{"compound": "KMgBiCl6", "space_group": "P312", "system": "at 3 GPa", "method": "DFT (PBEsol)", "median photon energy of the optical transitions [eV]": 7.923}